Calculated properties

| crystal | case | method | remark | furthest extent of the film's nitrogen beyond its last cation layer towards the electrode [angstrom] |
|---|---|---|---|---|
| parallel-plate capacitor of wurtzite-type Al0.67Sc0.33N(0001) with both Pt(111) plates grounded | 8 cation planes thick, ordered alloy with zigzag chains of the rarer cation, fcc Pt strained to fit the film, abrupt single-domain model, with 1/3 H added for each outermost cation at its top interface, polarized toward the top interface, at the interface that the polarization points toward | r2SCAN+rVV10 | not checked against measurements | -0.55 |